1. wurtzite aluminum nitride (space group P6$_{3}$mc), defect pair of a Ti dopant on an Al site and a Ge dopant on an Al site, charge -1, spin 1/2, about Cs symmetry, nucleus: Al with 4 N at 1.83 to 1.91 Å, 3.29 Å from the atom with the most spin, mean of 2 alike: DFT-HSE06 (remark: the isotropic part lacks core polarization) isotropic ²⁷Al hyperfine coupling a 8.22 MHz, axial ²⁷Al hyperfine coupling b (A∥ = a + 2b) 0.76 MHz
2. HfZrO4 (space group Pc), Al on Hf's site next to Ta on Hf's site, polar orthorhombic phase, Hf and Zr in alternate (001) planes, charge -1, spin 1/2, about C1 symmetry, nucleus: Al with 6 O at 1.89 to 2.12 Å, part of the defect, 3.75 Å from the atom with the most spin: PBEsol on HSE06 geometries (remark: the isotropic part lacks core polarization) isotropic ²⁷Al hyperfine coupling a 1.34 MHz, axial ²⁷Al hyperfine coupling b (A∥ = a + 2b) 0.32 MHz
3. theta-alumina, defect pair of a missing Al atom and a N dopant on an O site, charge -3, spin 1/2, on the Al site with 4 O at a mean 1.77 Å and the O site with 3 Al at a mean 1.83 Å, about Cs symmetry, nucleus: Al with 4 O at 1.76 to 1.83 Å, 2.47 Å from the atom with the most spin, mean of 2 alike: r2SCAN on HSE06 geometries (remark: the isotropic part lacks core polarization) isotropic ²⁷Al hyperfine coupling a -5.23 MHz, axial ²⁷Al hyperfine coupling b (A∥ = a + 2b) 0.61 MHz
4. 3C-silicon carbide (space group F$\bar{4}$3m), defect pair of an Al dopant on a Si site and an Al dopant on a Si site, 3C polytype, charge -1, spin 1/2, about C2v symmetry, nucleus: Al with 4 C at 1.96 to 2.01 Å, part of the defect, 2.01 Å from the atom with the most spin, mean of 2 alike: DFT-HSE06 (remark: the isotropic part lacks core polarization) isotropic ²⁷Al hyperfine coupling a -30.2 MHz, axial ²⁷Al hyperfine coupling b (A∥ = a + 2b) 9.52 MHz